Simulation summary

| formula | symmetry | functional | ΔEf [eV atom⁻¹] |
|---|---|---|---|
| InAg₅Ca | No. 119 | HSE06 | -0.2 |